Calculations on Ag at the Ru(0001)/Ta-terminated WC-type TaN(0001) coincidence interface (areal solute density 1/1.01 nm⁻², commensurate 16:13 surface cells, θ = 13.9°, ε(TaN) = 2.2%, 2.2%) with r2SCAN meta-GGA (remark: not checked against measurements; an idealized interface, with no sites tried inside the TaN; the host has moments that may be an artifact; the conductor would break within itself first) yield a free-surface segregation energy from a substitutional site in bulk Ru (negative if bound) (solute on the Ru fracture surface) of -1.76 eV.